Relaxed structures from a DFT study of these cases:
- rutile TiO2 with 1 Sb for Ti and 1 N for O in 16 formula units; lowest arrangement found, stress-free
- anatase TiO2 with 1 Sb for Ti and 1 N for O in 16 formula units; lowest arrangement found, stress-free
- α-PbO2-type TiO2 with 1 Sb for Ti and 1 N for O in 16 formula units; lowest arrangement found, stress-free

They can include metastable forms, forms that only their symmetry keeps from distorting, and reference structures, such as a clean host or a free molecule. Many lattices were held, and may come from another functional. Learned potentials proposed many of the starting structures, and made any amorphous part.

A crystal, started in the rutile structure (Ti15SbNO31), loosely relaxed in PBEsol with the lattice free:
{"group": "Cm", "cell": {"a": 11.84, "b": 12.998, "c": 8.81, "beta": 132.21}, "sites": [["N", "2a", 0.3459, 0, 0.1934], ["O", "2a", 0.0958, 0, 0.1935], ["O", "2a", 0.0962, 0.5, 0.1951], ["O", "2a", 0.1498, 0, 0.8019], ["O", "2a", 0.1545, 0.5, 0.8026], ["O", "2a", 0.3505, 0.5, 0.1968], ["O", "2a", 0.3975, 0.5, 0.7996], ["O", "2a", 0.3993, 0, 0.7983], ["O", "4b", 0.0964, 0.2491, 0.6925], ["O", "4b", 0.1214, 0.1533, 0.995], ["O", "4b", 0.1244, 0.0975, 0.4989], ["O", "4b", 0.1246, 0.3464, 0.9983], ["O", "4b", 0.1254, 0.4019, 0.4994], ["O", "4b", 0.1512, 0.249, 0.3026], ["O", "4b", 0.3463, 0.2508, 0.6924], ["O", "4b", 0.3735, 0.3472, 0.9988], ["O", "4b", 0.3735, 0.4025, 0.497], ["O", "4b", 0.3742, 0.1533, 0.9954], ["O", "4b", 0.3753, 0.098, 0.5016], ["O", "4b", 0.4008, 0.2484, 0.302], ["Sb", "2a", 0.1246, 0.5, 0.9973], ["Ti", "2a", 0.0006, 0, 0.4963], ["Ti", "2a", 0.1331, 0, 0.0062], ["Ti", "2a", 0.2513, 0, 0.5026], ["Ti", "2a", 0.2536, 0.5, 0.499], ["Ti", "2a", 0.367, 0, 0.0033], ["Ti", "2a", 0.3816, 0.5, 0.9935], ["Ti", "2a", 0.4975, 0, 0.4909], ["Ti", "4b", 0.0027, 0.2468, 0.0085], ["Ti", "4b", 0.129, 0.2522, 0.5058], ["Ti", "4b", 0.2564, 0.246, 0.0091], ["Ti", "4b", 0.3788, 0.248, 0.506]]}

A crystal, started in the rutile structure (Ti15SbNO31), relaxed in PBEsol with the lattice free:
{"group": "Cm", "cell": {"a": 11.841, "b": 13.051, "c": 8.79, "beta": 132.33}, "sites": [["N", "2a", 0.1507, 0.5, 0.3098], ["O", "2a", 0.0924, 0.5, 0.7005], ["O", "2a", 0.0999, 0, 0.7006], ["O", "2a", 0.1493, 0, 0.3065], ["O", "2a", 0.3447, 0, 0.6975], ["O", "2a", 0.3456, 0.5, 0.6999], ["O", "2a", 0.3984, 0, 0.3055], ["O", "2a", 0.399, 0.5, 0.3055], ["O", "4b", 0.0942, 0.2517, 0.197], ["O", "4b", 0.1208, 0.0974, 0.0017], ["O", "4b", 0.1215, 0.1522, 0.5002], ["O", "4b", 0.1233, 0.3465, 0.507], ["O", "4b", 0.1237, 0.4004, 0.9989], ["O", "4b", 0.1497, 0.2502, 0.8083], ["O", "4b", 0.3441, 0.25, 0.1969], ["O", "4b", 0.3665, 0.0995, 0.9987], ["O", "4b", 0.3705, 0.1521, 0.5002], ["O", "4b", 0.3725, 0.4026, 0.0019], ["O", "4b", 0.3754, 0.3467, 0.5073], ["O", "4b", 0.3998, 0.2494, 0.8085], ["Sb", "2a", 0.4973, 0, 0.0031], ["Ti", "2a", 0.0014, 0, 0.0122], ["Ti", "2a", 0.1148, 0, 0.4993], ["Ti", "2a", 0.1251, 0.5, 0.5001], ["Ti", "2a", 0.2354, 0, 0.9976], ["Ti", "2a", 0.2526, 0.5, 0.9965], ["Ti", "2a", 0.3662, 0.5, 0.501], ["Ti", "2a", 0.3749, 0, 0.4996], ["Ti", "4b", 0.118, 0.252, 0.0006], ["Ti", "4b", 0.2401, 0.2503, 0.5003], ["Ti", "4b", 0.3674, 0.2478, 0.0004], ["Ti", "4b", 0.4902, 0.2497, 0.5003]]}

A crystal, started in the rutile structure (Ti15SbNO31), relaxed in r2SCAN+rVV10 with the lattice free:
{"group": "Fmm2", "cell": {"a": 11.874, "b": 13.019, "c": 12.974}, "sites": [["N", "4a", 0, 0, 0.6495], ["O", "4a", 0, 0, 0.1483], ["O", "4a", 0, 0, 0.3443], ["O", "4a", 0, 0, 0.8453], ["O", "8b", 0.25, 0.25, 0.0937], ["O", "8b", 0.25, 0.25, 0.3994], ["O", "8c", 0, 0.2485, 0.5937], ["O", "8c", 0, 0.2494, 0.3994], ["O", "8d", 0.2465, 0, 0.3454], ["O", "8d", 0.2497, 0, 0.1478], ["O", "16e", 0.1243, 0.0975, 0.996], ["O", "16e", 0.1246, 0.1522, 0.2454], ["O", "16e", 0.1259, 0.1535, 0.7487], ["O", "16e", 0.1277, 0.0993, 0.4945], ["Sb", "4a", 0, 0, 0.4963], ["Ti", "4a", 0, 0, 0.9983], ["Ti", "8b", 0.25, 0.25, 0.2456], ["Ti", "8c", 0, 0.2496, 0.7456], ["Ti", "8d", 0.1207, 0, 0.744], ["Ti", "8d", 0.129, 0, 0.2437], ["Ti", "8d", 0.2421, 0, 0.9922], ["Ti", "16e", 0.1252, 0.2485, 0.4956]]}

A crystal, started in the rutile structure (Ti15SbNO31), relaxed in LDA with the lattice free:
{"group": "Fmm2", "cell": {"a": 11.754, "b": 12.929, "c": 12.883}, "sites": [["N", "4a", 0, 0, 0.6499], ["O", "4a", 0, 0, 0.1481], ["O", "4a", 0, 0, 0.3436], ["O", "4a", 0, 0, 0.8456], ["O", "8b", 0.25, 0.25, 0.0937], ["O", "8b", 0.25, 0.25, 0.399], ["O", "8c", 0, 0.2479, 0.5937], ["O", "8c", 0, 0.2492, 0.399], ["O", "8d", 0.2463, 0, 0.3452], ["O", "8d", 0.2498, 0, 0.6473], ["O", "16e", 0.1241, 0.0978, 0.996], ["O", "16e", 0.1245, 0.1521, 0.2449], ["O", "16e", 0.1259, 0.1533, 0.7489], ["O", "16e", 0.1287, 0.0997, 0.4941], ["Sb", "4a", 0, 0, 0.4965], ["Ti", "4a", 0, 0, 0.9992], ["Ti", "8b", 0.25, 0.25, 0.2456], ["Ti", "8c", 0, 0.2496, 0.7455], ["Ti", "8d", 0.121, 0, 0.7453], ["Ti", "8d", 0.1292, 0, 0.244], ["Ti", "8d", 0.2418, 0, 0.9933], ["Ti", "16e", 0.1253, 0.2485, 0.4955]]}

A crystal, started in the columbite structure (1 N, 31 O, 1 Sb and 15 Ti atoms), loosely relaxed in PBEsol with the lattice free:
48
Lattice="4.5588 5.5271 0.0078 4.5396 -5.5112 0.0006 -0.0091 -0.0064 -9.8006" pbc="T T T"
O 3.285 -3.403 -9.402
O 3.503 -0.653 -9.409
O 8.035 -0.646 -9.417
O 3.331 2.095 -9.448
Ti 4.561 -4.548 -8.551
Sb 6.795 -1.906 -8.562
Ti 2.28 -1.791 -8.592
Ti 4.571 0.949 -8.542
N 5.761 -3.4 -7.697
O 1.035 -0.663 -7.743
O 5.584 -0.582 -7.724
O 5.781 2.123 -7.742
O 3.291 -2.095 -6.943
O 3.53 0.644 -6.946
O 8.047 0.656 -6.932
O 3.369 3.419 -6.906
Ti 4.517 -0.974 -6.094
Ti 2.241 1.751 -6.088
Ti 6.826 1.803 -6.138
Ti 4.591 4.577 -6.103
O 5.781 -2.088 -5.273
O 1.026 0.634 -5.266
O 5.593 0.67 -5.287
O 5.792 3.425 -5.278
O 3.301 -3.409 -4.506
O 3.5 -0.644 -4.504
O 8.056 -0.626 -4.481
O 3.333 2.132 -4.476
Ti 4.489 -4.548 -3.661
Ti 2.263 -1.789 -3.664
Ti 6.83 -1.774 -3.684
Ti 4.586 1.004 -3.693
O 5.766 -3.409 -2.855
O 5.589 -0.639 -2.855
O 1.037 -0.657 -2.842
O 5.797 2.119 -2.834
O 3.315 -2.098 -2.061
O 3.517 0.648 -2.067
O 3.321 3.409 -2.052
O 8.056 0.667 -2.039
Ti 4.521 -0.929 -1.261
Ti 2.24 1.743 -1.3
Ti 6.825 1.81 -1.177
Ti 4.538 4.54 -1.232
O 5.767 -2.098 -0.465
O 1.035 0.65 -0.407
O 5.592 0.659 -0.388
O 5.798 3.427 -0.397

A crystal, started in the columbite structure (1 N, 31 O, 1 Sb and 15 Ti atoms), loosely relaxed in PBEsol with the lattice free:
48
Lattice="4.5575 5.5209 0.0064 4.549 -5.5138 -0.0043 -0.0023 -0.0096 -9.799" pbc="T T T"
O 3.316 -3.402 -9.37
O 8.052 -0.656 -9.361
O 3.522 -0.648 -9.405
O 3.322 2.106 -9.39
Ti 4.561 -4.528 -8.57
Ti 2.281 -1.803 -8.627
Ti 6.773 -1.803 -8.574
Ti 4.567 0.959 -8.591
O 5.788 -3.4 -7.738
O 5.589 -0.653 -7.733
O 1.05 -0.646 -7.746
O 5.781 2.111 -7.745
O 3.317 -2.097 -6.957
O 3.312 3.391 -6.952
O 8.073 0.65 -6.946
O 3.515 0.65 -6.944
Ti 6.823 1.785 -6.16
Ti 4.584 4.501 -6.199
Ti 4.527 -0.982 -6.114
Ti 2.327 1.805 -6.123
O 5.793 -2.101 -5.28
O 1.054 0.65 -5.309
O 5.601 0.665 -5.296
O 5.801 3.418 -5.304
O 3.318 -3.362 -4.551
O 8.067 -0.663 -4.547
O 3.513 -0.643 -4.504
O 3.329 2.108 -4.51
Sb 4.531 -4.646 -3.652
Ti 2.308 -1.816 -3.687
Ti 6.801 -1.807 -3.661
Ti 4.581 0.983 -3.675
O 5.587 -0.647 -2.857
O 5.791 2.115 -2.857
O 5.825 -3.373 -2.84
O 1.075 -0.672 -2.838
O 3.331 -2.104 -2.067
O 3.526 0.65 -2.047
N 8.047 0.621 -1.983
O 3.311 3.376 -2.044
Ti 4.548 -0.948 -1.232
Ti 2.302 1.772 -1.194
Ti 6.842 1.801 -1.22
Ti 4.454 4.555 -1.161
O 5.789 -2.09 -0.391
O 1.064 0.67 -0.361
O 5.582 0.656 -0.379
O 5.813 3.458 -0.374

A crystal, started in the columbite structure (1 N, 31 O, 1 Sb and 15 Ti atoms), relaxed in PBEsol with the lattice free:
48
Lattice="4.5562 5.5141 0.002 4.5509 -5.5098 0.0063 -0.009 0.0038 -9.8057" pbc="T T T"
O 3.291 -3.379 -9.411
O 3.5 -0.636 -9.399
O 8.069 -0.618 -9.397
O 3.315 2.105 -9.429
Ti 4.56 -4.485 -8.658
Ti 2.302 -1.789 -8.592
Ti 6.854 -1.768 -8.544
Ti 4.549 0.994 -8.523
O 5.774 -3.39 -7.761
O 1.077 -0.605 -7.78
O 5.573 -0.619 -7.739
O 5.789 2.13 -7.722
O 3.314 -2.09 -6.956
O 8.059 0.701 -6.966
N 3.302 3.368 -6.966
O 3.511 0.623 -6.942
Ti 2.343 1.914 -6.19
Ti 4.538 -0.948 -6.139
Ti 6.799 1.84 -6.082
Sb 4.546 4.656 -6.118
O 5.758 -2.082 -5.258
O 1.004 0.651 -5.253
O 5.591 0.671 -5.285
O 5.815 3.398 -5.259
O 3.298 -3.387 -4.478
O 3.513 -0.633 -4.484
O 3.302 2.112 -4.488
O 8.027 -0.627 -4.435
Ti 6.769 -1.793 -3.654
Ti 4.526 0.982 -3.679
Ti 4.541 -4.489 -3.606
Ti 2.299 -1.749 -3.622
O 5.786 -3.383 -2.829
O 1.032 -0.632 -2.827
O 5.584 -0.636 -2.824
O 5.778 2.117 -2.827
O 3.508 0.672 -2.054
O 3.312 -2.091 -2.035
O 8.052 0.664 -2.027
O 3.311 3.419 -2.04
Ti 4.574 -0.96 -1.189
Ti 2.318 1.814 -1.206
Ti 6.778 1.802 -1.232
Ti 4.54 4.542 -1.219
O 5.771 -2.103 -0.409
O 1.045 0.663 -0.403
O 5.585 0.663 -0.37
O 5.787 3.419 -0.387

A crystal, started in the columbite structure (1 N, 31 O, 1 Sb and 15 Ti atoms), loosely relaxed in r2SCAN+rVV10 with the lattice free:
48
Lattice="4.5508 5.5132 0.0016 4.5471 -5.5101 0.0046 -0.0067 0.0026 -9.8161" pbc="T T T"
O 3.295 -3.376 -9.423
O 3.495 -0.634 -9.412
O 8.061 -0.614 -9.412
O 3.317 2.108 -9.441
Ti 4.557 -4.487 -8.663
Ti 2.299 -1.788 -8.6
Ti 6.853 -1.77 -8.549
Ti 4.547 0.989 -8.538
O 5.766 -3.387 -7.768
O 1.076 -0.607 -7.777
O 5.571 -0.618 -7.746
O 5.785 2.128 -7.734
O 3.314 -2.096 -6.964
O 3.505 0.62 -6.955
O 8.052 0.688 -6.97
N 3.305 3.368 -6.972
Ti 2.344 1.912 -6.194
Ti 4.535 -0.95 -6.145
Ti 6.793 1.837 -6.092
Sb 4.542 4.655 -6.124
O 5.748 -2.089 -5.262
O 1.006 0.642 -5.264
O 5.588 0.668 -5.291
O 5.8 3.399 -5.269
O 3.3 -3.384 -4.487
O 3.505 -0.629 -4.492
O 8.021 -0.627 -4.453
O 3.303 2.116 -4.493
Ti 6.766 -1.791 -3.659
Ti 4.522 0.982 -3.68
Ti 4.54 -4.49 -3.617
Ti 2.296 -1.75 -3.629
O 5.777 -3.38 -2.833
O 1.035 -0.628 -2.83
O 5.583 -0.632 -2.828
O 5.769 2.121 -2.83
O 3.5 0.667 -2.058
O 3.312 -2.095 -2.042
O 8.043 0.662 -2.035
O 3.311 3.416 -2.044
Ti 4.571 -0.963 -1.192
Ti 2.314 1.813 -1.207
Ti 6.775 1.8 -1.235
Ti 4.535 4.544 -1.22
O 5.763 -2.108 -0.409
O 1.047 0.66 -0.399
O 5.584 0.658 -0.373
O 5.777 3.415 -0.385

A crystal, started in the columbite structure (1 N, 31 O, 1 Sb and 15 Ti atoms), loosely relaxed in LDA with the lattice free:
48
Lattice="4.5202 5.4611 0.003 4.5155 -5.4572 0.0079 -0.0117 0.0044 -9.736" pbc="T T T"
O 3.286 2.089 -9.362
O 3.262 -3.344 -9.344
O 3.472 -0.624 -9.329
O 8.004 -0.609 -9.327
Ti 4.522 -4.447 -8.596
Ti 2.282 -1.777 -8.527
Ti 6.796 -1.761 -8.481
Ti 4.506 0.979 -8.46
O 5.726 -3.354 -7.705
O 1.066 -0.594 -7.728
O 5.527 -0.61 -7.684
O 5.741 2.115 -7.667
O 3.285 -2.073 -6.904
O 3.477 0.612 -6.888
O 7.996 0.696 -6.917
N 3.276 3.334 -6.917
Ti 4.504 -0.934 -6.091
Ti 2.315 1.892 -6.139
Sb 4.509 4.611 -6.076
Ti 6.748 1.828 -6.041
O 5.712 -2.067 -5.219
O 0.998 0.648 -5.217
O 5.545 0.66 -5.249
O 5.768 3.365 -5.221
O 3.274 2.096 -4.454
O 3.27 -3.352 -4.444
O 3.486 -0.626 -4.45
O 7.965 -0.617 -4.401
Ti 4.492 0.965 -3.652
Ti 4.503 -4.451 -3.575
Ti 6.72 -1.782 -3.625
Ti 2.279 -1.74 -3.594
O 5.74 -3.348 -2.806
O 1.022 -0.621 -2.811
O 5.54 -0.625 -2.804
O 5.733 2.102 -2.808
O 3.286 -2.074 -2.016
O 3.481 0.661 -2.037
O 7.987 0.654 -2.008
O 3.284 3.384 -2.026
Ti 4.536 -0.94 -1.18
Ti 2.296 1.804 -1.199
Ti 6.724 1.792 -1.219
Ti 4.504 4.505 -1.207
O 5.727 -2.087 -0.407
O 1.037 0.651 -0.405
O 5.539 0.656 -0.364
O 5.742 3.385 -0.383
